When Cu2ZnSiTe2Se2 in C2 is calculated with derived from a search for surface states (r2SCAN+rVV10) (remark: a learned potential puts a cut that couldn't be used 0.07 J/m² lower), the surface band gap as a percentage of the bulk gap at the semi-local level is 0.00 %.
When gallium aluminum nitride (GaAl2N3) in Cmc21, orthorhombic is calculated with derived from a search for surface states (r2SCAN), the surface band gap as a percentage of the bulk gap at the semi-local level is 81 %.
We ran derived from a search for surface states (r2SCAN+rVV10) on barium silver telluride (BaAg2Te2) in Pnma, orthorhombic (remark: may differ on a face or cut of like energy) and found that its surface band gap as a percentage of the bulk gap at the semi-local level is 100 %.
When chalcopyrite zinc silicon arsenide is calculated with derived from a search for surface states (r2SCAN) (remark: may differ on a face or cut of like energy), the surface band gap as a percentage of the bulk gap at the semi-local level is 47 %.